non-crystalline GeSe, reaction Ge-Se + H2 → Ge-H + H-Se of one molecule with one Ge-Se bond, scission of a representative 2.52 Å bond, with 3 Se around the attacked germanium and 2 Ge subtending 109° at the leaving selenium by r2SCAN+rVV10 (remark: this method missed its lab check on reaction energies; a learned potential made the glass; the attacked bond doesn't fully break; includes a lasting rearrangement of the glass) -> ΔE_rxn (vs. free molecule + empty glass, negative = favourable) 1.16 eV
wurtzite AlN with Mg on 8.33% of the cation sites and Si on 8.33% of the cation sites, (0001) film at +2% biaxial strain, one quasi-random Al40Mg4Si4N48 cell, lowest unconstrained path found for polarization reversal in 48 formula units by DFT (PBEsol) (remark: not checked against measurements) -> energy barrier to polarisation reversal, ΔE_b 74.0 meV per formula unit
monoclinic ZrO2 [P21/c], pair made of Y incorporated on the Zr sublattice and Si incorporated on the Zr sublattice, q = 0, S = 1/2, approximately C1 symmetry by r2SCAN on HSE06 geometries (remark: a lower, rearranged state exists) -> total spin-up minus spin-down population of the O atoms 1.03 electrons, total spin-up minus spin-down population of the Si atoms 0.00 electrons, total spin-up minus spin-down population of the Y atoms 0.00 electrons, total spin-up minus spin-down population of the Zr atoms -0.03 electrons
silanol-terminated SiO2 (α-cristobalite, (101) face) with 4.9 single ≡Si–OH sites per nm², N atom (in C6H18N3Zr; bonded to 2 C and Zr; one of 2 alike) of the adsorbed product of the step O-Zr(NEtMe)3* + NH3 → O-Zr(NH2)(NEtMe)2* + HNEtMe (earlier: Zr(NEtMe)4 binds at O-H and loses NEtMe as HNEtMe), surface coverage 0.61 nm⁻² by r2SCAN ΔSCF on r2SCAN+rVV10 geometries (remark: its lab check passed, but had no case like this; the product may have lower forms) -> BE(N 1s) relative to E_vac of the surface prior to adsorption (single-line experimental calibration) 402.85 eV
zinc-blende Si0.5Ge0.5, Zn incorporated on the Si sublattice, an ordered alloy, charge 0, spin 1, about C3v symmetry, nucleus: Zn with 4 Ge at 2.37 to 2.46 Å, part of the defect, 2.46 Å from the atom with the most spin by PBEsol on HSE06 geometries (remark: probably depends on the cell's size; rough, as it's sensitive to the k-mesh) -> C_Q(⁶⁷Zn) -15.1 MHz
ZrSi2 [Cmcm], vacancy-mediated Na diffusion, replacing Si, paired with a vacancy on the Si sublattice, axis lengths c < a < b by DFT (r2SCAN) (remark: not checked against measurements; activation energies built on it missed their lab check) -> migration energy along [100] 1.15 eV, upper-bound migration barrier for diffusion in the (010) plane 1.18 eV, upper bound on the migration barrier for three-dimensional diffusion 2.01 eV, energy of the highest solute–vacancy exchange transition state above the lowest-energy solute–vacancy pair 1.15 eV
CuI* → Cu* + I*, θ-CuAl2(001), Al-terminated, 6.2 C2H5·nm⁻² pre-adsorbed, supercell area of 1.46 nm² by rev-vdW-DF2 (remark: this method missed its lab check on clean surfaces' barriers; the layer has a lower arrangement that the search missed; the barrier may be too high, as the path starts above the reactants' lowest state; the saddle has no imaginary mode on a rigid slab; the surface itself rearranges) -> apparent activation energy relative to the gas-phase reactant -1.87 eV, transition-state destabilisation relative to the clean surface, both energies referenced to the gas (positive = less stable) 1.01 eV
Hf [P63/mmc], fully relaxed (0001)[2-1-10] shear deformation by RPBE (remark: not checked against measurements) -> γ_eng at τ_peak 17.5 %
silyl-transfer reaction ReF6 + SiHCl3 → Re(SiCl3)F5 + HF in the gas phase by ωB97X-D3(BJ) -> ΔS_rxn at 298 K and 1 bar -6.9 J/(mol K), zero-point energy correction to the reaction enthalpy 0.1 kJ/mol
amorphous InGaZnO_x (In/Ga/Zn molar ratio 2/3/1), Ga atom (bonded to 4 O at 1.83 to 1.86 Å) (the 3rd highest in coupling of 3 such), quenched structure 7, no defects by HSE06 on r2SCAN geometries (remark: such values missed their lab check; a learned potential made the glass) -> C_Q(⁷¹Ga) -7.8 MHz
HfF4(100), top Hf atom (originally bonded to 6 F) carrying 2 OiPr (the surface has 2 F fewer), 1.52 nm² cell by r2SCAN+rVV10 (remark: a state may be metastable) -> Bader net atomic charge (NAC) of Hf 2.79 e, total Bader charge on the ligands -1.11 e, Δz of the Hf atom (positive outward) 0.05 Å, length of the shortest bond between Hf and a surface atom 2.04 Å, number of remaining Hf–surface bonds 4
As dangling bond (backed by two Ga and one As) with added OH near the interface of Al2O3 on As-terminated GaAs(001), in GaAs, 1.2 Å from the lower As-terminated GaAs(001)/Al2O3 interface (no. 2) by hybrid DFT (HSE06) (remark: one site in one model; the site was built around H, so may be tight; a lower structure may be missing; the passivant doesn't stay bonded at the defect; the defect moves or rebonds away from this site; its depth differs with its charge; not checked against measurements) -> E_pass with O2 and H2 molecules, E_F at midgap of GaAs, negative means exothermic -3.42 eV, ΔE_pass for H2O → 1/2 H2 passivation (exothermic < 0), E_F at midgap of GaAs -0.80 eV
hydrogen interstitial (H_i) in amorphous In-Zn oxide with In:Zn = 5:1, 174-atom supercell, sample 7, E_F at the CBM, referenced to ½H2 by HISS (remark: a learned potential made the glass; the activation energy is too high, to judge by measurements) -> ΔE_f(min) + ΔE_m(long-range) for charge state +1 -0.01 eV
product complex of the gas-phase abstraction Ru(MeCp)2 + O → Ru(cyclo[C(CH2)CHCHCHCH])(MeCp) + OH, triplet spin state by r2SCAN-D4//ωB97X-D3(BJ) (remark: not checked against measurements) -> H − H(separated reactants) at 298 K -158.6 kJ/mol
clean Y2O3(111) (bixbyite, space group Ia-3), surface Y atom (bonded to 5 O, and to 2 O of the adsorbate; 1.1 Å below the adsorbate-free surface's top heavy atom) beside reacted acetylacetone (enol) (split into C5H7O2 (on Y) and H (on O)), surface coverage 0.52 nm⁻² by HSE06 ΔSCF on r2SCAN+rVV10 geometries (remark: its lab check passed, but had no case like this; its calibration, in a metal, may not carry over; other products may be lower; less sure for a transition metal in a compound) -> BE(Y 3d5/2) relative to E_vac of the surface prior to adsorption (single-line experimental calibration) 161.22 eV
Ta-doped Zn2SnO4 (P4122), 25% Ta_Sn, 3.1×10²¹ cm⁻³, periodic dopants in charge state q = 0, undoped lattice parameters from r2SCAN, w/o SOC by DFT (r2SCAN) (remark: the same calculation in HSE06 missed its lab check) -> calculated change in E_g on adding as many electrons to the undoped host in jellium -0.042 eV, increase in the optical gap ΔE_g,opt (undoped host, equal electron density in jellium) 1.892 eV, m*_e,opt of the undoped host at matched carrier density with jellium compensation 0.585 m_e, unscreened free-carrier plasma energy of the undoped crystal with as many electrons and a uniform neutralising background 2.70 eV
dissociation of adsorbed SiH2I2 into adsorbed SiHI2 and adsorbed H on the Si-terminated (011) surface of MnP-type RhSi (b < a < c setting) precovered with 10.1 F per nm², supercell area of 1.58 nm² by r2SCAN+rVV10//rev-vdW-DF2 (remark: the same calculation in rev-vdW-DF2 missed its lab check on clean surfaces' barriers; the layer has a lower arrangement that the search missed; the barrier may be too high, as the path starts above the reactants' lowest state; the surface itself rearranges; counts from the reactant's rearranged layer; the top may be too high, as its layer is in a higher form than the reactant's; may include a further rebuilding of the surface; the clean surface's value is doubtful) -> transition-state destabilisation relative to the clean surface, both energies referenced to the gas (positive = less stable) 1.73 eV
SiBrCH3(a) → SiCH3(a) + Br(a) on the W(110) facet by harmonic transition-state theory on rev-vdW-DF2 (remark: this method missed its lab check on barriers; no saddle, as the path falls straight to the products) -> log10 of the forward rate constant in s⁻¹ at 200 °C 12.0, log10 of the forward rate constant in s⁻¹ at 300 °C 12.3, log10 of the forward rate constant in s⁻¹ at 400 °C 12.4, log10 of the reverse rate coefficient in s⁻¹ per surface site at 300 °C, for unit coverages of the reacting species -23.8
RhH(PF3)4 adsorbed on Rh(111) precovered with 7.6 O per nm², 1.57 nm² cell by optB88-vdW//rev-vdW-DF2 (remark: the same calculation in rev-vdW-DF2 missed its lab check on clean surfaces; an adsorbed state may be short-lived; it may split as it lands; the layer has a lower arrangement that the search missed; the search may have missed a lower arrangement of the layer; it binds differently on the clean surface) -> adsorption energy relative to that on the clean surface (positive = destabilized) 0.39 eV
unpassivated (110) face of rutile-structured TiO2, ordered monolayer of the amine C12H27N (R-NH2 → RNH2*, R = dodecyl) by BEEF-vdW on rev-vdW-DF2 geometries (remark: not checked against measurements; sensitive to the slab's thickness; a small difference, which magnifies errors) -> reaction energy ΔE_r per molecule inserted into the monolayer (from 2.61 to 3.49 molecules/nm², negative if downhill) -0.1 eV
the transition state of the gas-phase ligand exchange MoH(O)2F + SiH4 → MoH2(O)2 + SiH3F, singlet path by ωB97X-D3(BJ) -> magnitude of the imaginary wavenumber 320 cm⁻¹, Mo···Si separation in the additional bonding contact between the reactants 2.99 Å, Mo-Si MBO (additional reactant–reactant bond) 0.23, Hirshfeld charge of the first reactant fragment -0.05 e
excess Ir atom in non-crystalline Al2SiO5, defect charge +1, ensemble average over cells by DFT (r2SCAN) (remark: a learned potential made the glass) -> Q_Bader(Ir) at the initial minimum of the migration path 0.32 e, initial-state total magnetic moment for migration 0.0 μB, nearest-neighbour distance of Ir in the initial state of migration 2.06 Å, elastic strain energy of the glass network at the start of migration 2.97 eV
monoclinic HfO2 [P21/c], Lu on Hf's site next to Ta on Hf's site, charge +1, spin 1/2, about C1 symmetry, nucleus: O with 1 Ta at 1.91 Å, 1 Hf at 2.19 Å and 1 Lu at 2.20 Å, 2.85 Å from the atom with the most spin by r2SCAN on HSE06 geometries -> C_Q(¹⁷O) 0.88 MHz, atomic spin population (Voronoi partitioning) 0.036 electrons
wurtzite AlN [P63mc], Si on Al's site next to interstitial N, charge +1, Cs symmetry, local vibrational mode: the 2nd highest of 2, mostly of atoms other than the defect's N and Si, in a phonon gap by HSE06 at r2SCAN's lattice (remark: its lab check passed, but had no case like this) -> harm. freq. 605 cm⁻¹